Calculated properties

formula	symmetry	method	density of states within about 0.2 eV of the Fermi energy [states/eV per atom]	average Fermi velocity [10⁵ m/s]
rhombohedral CuZnSe2	R3m	PBE+SOC	0.496	4.310